DFT results

| compound | system | theory | remark | average chemisorption or physisorption energy per adsorbate at 4.1 per nm², negative if bound [eV] |
|---|---|---|---|---|
| an adlayer of AlCl on Al-terminated Ni2Al3(10-11) | 1.21 nm² cell | optB88-vdW//rev-vdW-DF2 | not checked against measurements; lies above a mixture of thinner and denser layers in rev-vdW-DF2 | -2.01 |